Formula, Space group, Functional, Formation energy [eV per atom]
GaSbPAs, "R3m, No. 160", PBEsol, 0.0